Calculated properties

At the HSE06 level, O-vacancy-assisted migration of O-site S in HfO2 (Pca2_1) (path: the lowest for long-range travel along one line, charge 0) (remark: a rival form or path lies close; not checked against measurements) shows a lowest principal value of the saddle's elastic dipole less the ground state's orientation average (positive if it expands the crystal) of 4.5 eV, a middle principal value of the saddle's elastic dipole less the ground state's orientation average (positive if it expands the crystal) of 19.4 eV and a highest principal value of the saddle's elastic dipole less the ground state's orientation average (positive if it expands the crystal) of 26.1 eV.

At the r²SCAN on HSE06 geometries level, the Sc_Si–Ti_Si complex in 4H-SiC (4H polytype, charge 0, spin 1/2, on the quasi-cubic site of Si and the quasi-cubic site of Si, about C1 symmetry, nucleus: C with 3 Si at 1.86 to 1.88 Å and 1 Sc at 2.17 Å, with the most spin) (remark: in a test radical the isotropic part was over 25% off the all-electron value) shows an isotropic ¹³C hyperfine coupling a of 93.1 MHz and an axial ¹³C hyperfine coupling b (A∥ = a + 2b) of 51.5 MHz.

According to HSE06, Li on Ga's site next to interstitial F in wurtzite GaN (P63mc) (net spin 0 μB at charge -1 and 1 μB at charge -2) (remark: a lower electronic state was found; one vibration describes it poorly; such barriers missed their lab check, and real ones can be far lower) has a classical capture barrier from the configuration-coordinate curves (electron capture at charge -1) of 0.59 eV and a classical capture barrier from the configuration-coordinate curves (hole capture at charge -2) of 0.00 eV.

According to r2SCAN, a Zn atom (bonded to 4 O; 3.23 Å from the defect) at an O vacancy holding one H (charge -1; as H on metal; the missing O was bonded to 2 In and 1 Zn; nearest metals In at 1.7 Å, Zn at 1.8 Å, In at 2.6 Å, Zn at 2.8 Å and In at 3.0 Å) in amorphous In-Zn-O with In:Zn = 1:5 (remark: not checked against measurements; a learned potential made the glass; it may ionize in a larger cell; metals trap two of the electrons, and in HSE06 such forms are almost never as stable as charge +1; without the cell's charged background, about 0.2 eV higher per unit of positive charge; with the core hole its sign may differ) has an initial-state Zn 1s binding-energy shift (relative to its element's mean in the defect-free film) of -0.51 eV and an initial-state Zn 1s binding-energy shift (relative to the same atom without the defect) of -0.10 eV.

According to BEEF-vdW on rescaled rev-vdW-DF2 geometries, one H atom filling a single Mo vacancy 1.5 Å beneath the Si-terminated (110) facet of Mo3Si (H at the side of the vacancy, vacancy formation included) (remark: the same calculation in rev-vdW-DF2 missed its lab check on pure metals) has a substitution energy (H taken from gaseous ½ H2, Mo returned to solid Mo) of 2.05 eV and a segregation energy (from the like site 4.1 Å deep, negative if this site is favored) of -0.27 eV.

At the HSE06 (relaxed in HSE06) level, V_O in amorphous In-Zn-O (In:Zn = 2:1 at. ratio) (remark: a learned potential made the glass; not checked against measurements) shows a standard deviation over sites of the lowest single-hop barrier (charge +2, the vacancy moves) of 0.23 eV.

At the r²SCAN + transition-state theory level, interstitial hydrogen in amorphous indium gallium oxide (In:Ga = 3:1) (structure 1, 180 atoms per cell) (remark: a learned potential made the glass; the activation energy is too high, to judge by measurements) shows a log10 of the diffusivity's Arrhenius prefactor in cm²/s (charge +1, 100 to 400 °C) of -0.8.

According to HSE06 on r²SCAN geometries, an O atom (bonded to 2 In and 2 Zn; 2.90 Å from the defect) at an O vacancy holding one H (charge -1; as H on metal; the missing O was bonded to 4 Zn; nearest metals Zn at 1.6 Å, Zn at 1.6 Å, Zn at 1.8 Å, Zn at 2.1 Å and Zn at 3.3 Å) in amorphous In-Zn-O with In:Zn = 1:2 (remark: such values missed their lab check; a learned potential made the glass; it may ionize in a larger cell; metals trap two of the electrons, and in HSE06 such forms are almost never as stable as charge +1) has a quadrupole coupling C_Q of ¹⁷O of -1.77 MHz.

At the PBEsol ΔSCF on r²SCAN+rVV10 geometries level, a surface Zr atom (bonded to 6 O, and to O of the adsorbate; 1.1 Å below the adsorbate-free surface's top heavy atom) beside the adsorbed product of the step O-HfCl3* + H2O → O-HfCl2(OH)* + HCl (earlier: HfCl4 binds at O-H and loses Cl as HCl) on hydroxylated monoclinic ZrO2 (001) facet with 7.5 μ-OH groups per nm² (coverage 0.93 × 10¹⁴ cm⁻²) (remark: its lab check passed, but had no case like this; the product may have lower forms; less sure for a transition metal in a compound) shows a core-level Zr 3d5/2 binding-energy shift (relative to the substrate's own line) of 0.21 eV.

According to r2SCAN, a single F-for-O substitution in amorphous-phase InGaZnO4 (O site with Ga–O = 1.83 Å and Zn–O = 1.93, 1.96 Å before defect formation) (remark: a learned potential made the glass; not checked against measurements; one site in one model; one of its charges may have a lower form; the ion has left its site, so it's more like an interstitial near a neutral vacancy; includes a lasting rearrangement of the glass) has a transition level below conduction band (+1/-1) of -1.21 eV.

At the PBEsol ΔSCF on r²SCAN+rVV10 geometries level, an F atom (in F5W; bonded to W, and to Si of the surface) of reacted WF6 (split into F5W (on Ge and Si) and F (on Si)) on bare Si0.5Ge0.5(100), with buckled dimers (p(2×2)) (coverage 0.82 per nm²) (remark: its lab check passed, but had no case like this; one random arrangement of the alloy; other products may be lower; less sure, as electrons probably drifted into a level that the hole pulls down) shows a core-level F 1s binding energy (from the vacuum level of the adsorbate-free surface, calibrated to one measured line) of 690.95 eV.

At the HSE06 level, a near-interface N dangling-bond defect (N bonded to two Si) with additional F in Si2N2O/Si(001) (4.6 Å deep in a-Si2N2O, measured from interface 1) (remark: one site in one model; shallow levels aren't counted; a lower structure may be missing) shows a stable charge across the gap of Si of 0.00 e.